Calculations on S_i in iridium oxide (IrO2) in P4_2/mnm (most stable site, S takes a site of O and pushes that atom out, S next to 1 O, host O displaced off the lattice sites, S taken from S2 gas) with r2SCAN (remark: not checked against measurements) yield a dissolution energy neglecting zero-point vibrations of 3.73 eV and a heat of solution with zero-point correction of 3.81 eV. Calculations on Cl_i in rhodium silicide (RhSi) in Pnma (most stable site, Cl taken from Cl2 gas) with RPBE on rescaled r2SCAN geometries (remark: not checked against measurements) yield a dissolution energy neglecting zero-point vibrations of 5.11 eV and an impurity solution energy after r2SCAN zero-point correction of 5.15 eV. With r2SCAN+rVV10 on r2SCAN geometries, we obtain for an interstitial Pd solute atom in hydrogenated amorphous silicon carbonitride SiCN:H (39% H) (charge 0, mean over cells' lowest sites) (remark: not checked against measurements; the glass is a bond-switching model) an E_sol (ref. bulk Pd) of 0.84 eV and an E_sol (ref. free Pd atom) of -3.60 eV. With PBEsol on rescaled r2SCAN geometries, we obtain for O_i in titanium silicon carbide (Ti3SiC2) in P6_3/mmc (most stable site, O taken from O2 gas) (remark: not checked against measurements; the lowest interstitial has a host atom off its site, which may take a high barrier to reach) a dissolution energy neglecting zero-point vibrations of -2.67 eV and an impurity solution energy after r2SCAN zero-point correction of -2.65 eV. With HSE06 on r2SCAN geometries, we obtain for a single Mg interstitial in a-C:H with 36% H content (charge +2, Fermi level at mid-gap, mean over cells' lowest sites) (remark: not checked against measurements; the glass is a bond-switching model) an E_sol (ref. free Mg atom) of 1.93 eV. Calculations on Y on Si's site in NbSi2 in P6222 with optB86b-vdW on r2SCAN geometries (remark: not checked against measurements) yield a dissolution energy of Y with elemental bulk Y and Si as reference states of 2.58 eV. Calculations on Ta on Ni's site in NiSi2 in Fm-3m (rich limits set by the pure elements or spontaneous vacancies, ignoring other compounds) with r2SCAN (remark: not checked against measurements) yield a heat of solution of bulk tantalum at the Ni-rich limit of 2.30 eV and a heat of solution of bulk tantalum at the Si-rich limit of 1.96 eV. Calculations on the vanadium interstitial in tantalum hemicarbide (Ta2C) in P-3m1 with RPBE on r2SCAN geometries (remark: not checked against measurements) yield a dissolution energy of V, referenced to bulk V of 5.49 eV. Calculations on Cd_N in tantalum nitride (TaN) in P-62m (rich limits set by the pure elements or spontaneous vacancies, ignoring other compounds) with PBEsol on r2SCAN geometries (remark: not checked against measurements; may not be converged with the cell's size) yield a heat of solution of bulk cadmium at the Ta-rich limit of 8.77 eV and a heat of solution of bulk cadmium at the N-rich limit of 11.46 eV. Calculations on Br at a vacancy trap on the Ti sublattice of titanium monosilicide (TiSi) in Pnma (Br next to 4 Si and 4 Ti, host Si displaced off the lattice sites, including the vacancy's formation, Br taken from HBr with release of H2, removed Ti referred to the pure element) with PBEsol on rescaled r2SCAN geometries (remark: not checked against measurements) yield a dissolution energy neglecting zero-point vibrations of 5.20 eV and an impurity solution energy after r2SCAN zero-point correction of 5.20 eV. Calculations on Be interstitial in a-TaC (relaxed from the largest voids, mean over sites) with r2SCAN (remark: not checked against measurements; a learned potential made the glass; the glass settled further at some sites) yield an E_sol (ref. bulk Be) of -0.48 eV. Calculations on Rh_i in TiAlN2 in I4_1/amd (an ordered alloy) with PBEsol on r2SCAN geometries (remark: not checked against measurements) yield a dissolution energy of Rh, referenced to bulk Rh of 8.27 eV. Calculations on Y_Al in Ru2Al3 in I4/mmm (the lowest of the inequivalent sites) with RPBE on r2SCAN geometries (remark: not checked against measurements) yield a dissolution energy of Y with elemental bulk Y and Al as reference states of 1.38 eV. With r2SCAN, we obtain for Be_i in Ta5N6 in P6_3/mcm (remark: not checked against measurements; the ideal crystal is unstable in this method) a dissolution energy of Be, referenced to bulk Be of 1.10 eV. With PBEsol on r2SCAN geometries, we obtain for Ga_Ti in titanium nitride (TiN) in Fm-3m (remark: not checked against measurements) a dissolution energy of Ga with elemental bulk Ga and Ti as reference states of 4.41 eV. With r2SCAN, we obtain for Br at a vacancy trap on the Si sublattice of iridium monosilicide (IrSi) in Pnma (Br next to 6 Ir and 4 Si, including the vacancy's formation, Br taken from Br2 gas, removed Si referred to the pure element) (remark: not checked against measurements) a dissolution energy neglecting zero-point vibrations of 4.04 eV and a heat of solution with zero-point correction of 4.06 eV. With PBEsol on r2SCAN geometries, we obtain for Zr on Al's site in V2AlC in P63/mmc (remark: not checked against measurements) a dissolution energy of Zr with elemental bulk Zr and Al as reference states of 1.04 eV. With r2SCAN+rVV10 on rescaled r2SCAN geometries, we obtain for Cl at a vacancy trap on the Ti sublattice of Ti2CN in I4_1/amd (Cl next to 5 Ti and 4 C and 5 N, host C displaced off the lattice sites, including the vacancy's formation, Cl taken from Cl2 gas, removed Ti referred to the pure element) (remark: not checked against measurements) a dissolution energy neglecting zero-point vibrations of 6.56 eV and an impurity solution energy after r2SCAN zero-point correction of 6.61 eV. Calculations on Mg_i in diniobium nitride (Nb2N) in P-31m with RPBE on r2SCAN geometries (remark: not checked against measurements) yield a dissolution energy of Mg, referenced to bulk Mg of 6.57 eV. Calculations on an extra Mg atom in hydrogenated amorphous silicon carbonitride (SiCN:H) with 21% H (charge 0, mean over cells' lowest sites) with r2SCAN (remark: not checked against measurements; the glass is a bond-switching model; the guest binds to a flaw of the glass in some cells; the glass settled further in some cells) yield an E_sol (ref. bulk Mg) of -1.34 eV and an E_sol (ref. free Mg atom) of -3.05 eV. Calculations on In_C in zirconium carbide (ZrC) in Fm-3m with r2SCAN (remark: not checked against measurements) yield a solution energy of In relative to bulk In and diamond of 5.75 eV. Calculations on one NO molecule in amorphous SiBCN with 8% H (modelled as Si28B24N54C8H10) (at one cell's lowest site, centred 2.88 Å from the nearest atom of the undisturbed glass, closest contact N to N 2.73 Å) with rev-vdW-DF2 on r2SCAN+rVV10 geometries (remark: not checked against measurements; the glass is a bond-switching model; bonds of the glass change; the search can miss sites where the gas takes an electron or reacts; for the intact gas, which may also react with the glass; counted from a lower form of the glass) yield a ΔE_sol (free gas → dissolved state, negative if exothermic) of -0.50 eV. Calculations on Cr_Zr in zirconium diboride (ZrB2) in P6/mmm (rich limits set by the pure elements or spontaneous vacancies, ignoring other compounds) with PBEsol on r2SCAN geometries (remark: not checked against measurements; may not be converged with the cell's size) yield a heat of solution of bulk chromium at the Zr-rich limit of 3.58 eV and a heat of solution of bulk chromium at the B-rich limit of 0.34 eV. Calculations on W_Ag in silver (Ag) in Fm-3m with r2SCAN (remark: not checked against measurements) yield a dissolution energy of W, referenced to bulk W of 3.61 eV. With rev-vdW-DF2 on r2SCAN+rVV10 geometries, we obtain for one H2O molecule in borosilicate glass with an atomic ratio B:Si = 4:15 (modeled as Si30B8O72) (at one cell's lowest site, centred 2.14 Å from the nearest atom of the undisturbed glass, closest contact O to B 1.79 Å) (remark: not checked against measurements; the glass is a bond-switching model) a ΔE_sol (free gas → dissolved state, negative if exothermic) of -0.45 eV. Calculations on Ca on Al's site in CuAl2 in I4/mcm (rich limits set by the pure elements or spontaneous vacancies, ignoring other compounds) with optB86b-vdW on r2SCAN geometries (remark: not checked against measurements) yield a heat of solution of bulk calcium at the Cu-rich limit of -0.23 eV and a heat of solution of bulk calcium at the Al-rich limit of 0.01 eV. With PBEsol on r2SCAN geometries, we obtain for Sb_Sc in scandium trialuminide (Al3Sc) in Pm-3m (rich limits set by the pure elements or spontaneous vacancies, ignoring other compounds) (remark: not checked against measurements) a heat of solution of bulk antimony at the Al-rich limit of 2.12 eV and a heat of solution of bulk antimony at the Sc-rich limit of 4.01 eV. Calculations on Cl_i in titanium aluminide (TiAl) in P4/mmm (most stable site, Cl next to 1 Al and 4 Ti, host Al displaced off the lattice sites, Cl taken from HCl with release of H2) with r2SCAN (remark: not checked against measurements; run without spin, though r2SCAN would give the crystal moments) yield a dissolution energy neglecting zero-point vibrations of 3.05 eV and a heat of solution with zero-point correction of 3.07 eV. Calculations on B at a vacancy trap on the Al sublattice of platinum dialuminide (PtAl2) in Fm-3m (B next to 3 Pt and 3 Al, including the vacancy's formation, B taken from B2H6 with release of H2, removed Al referred to the pure element) with r2SCAN+rVV10 on rescaled r2SCAN geometries (remark: not checked against measurements) yield a dissolution energy neglecting zero-point vibrations of 2.84 eV and an impurity solution energy after r2SCAN zero-point correction of 2.46 eV. With HSE06 on r2SCAN geometries, we obtain for Ni interstitial in a-ZrO2 (charge +1, Fermi level at mid-gap, mean over cells' lowest sites) (remark: not checked against measurements; a learned potential made the glass) an E_sol (ref. free Ni atom) of -3.75 eV. With PBEsol on r2SCAN geometries, we obtain for Ir_Mo in trimolybdenum silicide (Mo3Si) in Pm-3n (rich limits set by the pure elements or spontaneous vacancies, ignoring other compounds) (remark: not checked against measurements) a heat of solution of bulk iridium at the Mo-rich limit of 0.91 eV and a heat of solution of bulk iridium at the Si-rich limit of 0.42 eV. With PBE0-D3(BJ) on r2SCAN+rVV10 geometries, we obtain for one Kr atom in a-InGaZnO4 (at one cell's lowest site, centred 1.67 Å from the nearest atom of the undisturbed glass, closest contact Kr to O 2.75 Å) (remark: not checked against measurements; a learned potential made the glass; bonds of the glass change; the energy may include a settling of the glass) a ΔE_sol (free gas → dissolved state, negative if exothermic) of 1.69 eV.